DFT (PBEsol) predicts that Na2Sb2TeSe3 (Pm) has an average nearest-neighbor distance around Te (CN = 6) of 3.076 Å and an average nearest-neighbor distance around Se (CN = 6) of 2.966 Å.
DFT (PBEsol) gives Sn$_4$Se$_2$TeS (C2/m, #12) an average nearest-neighbor distance around Te (CN = 6) of 3.088 Å and an average nearest-neighbor distance around S (CN = 6) of 2.920 Å.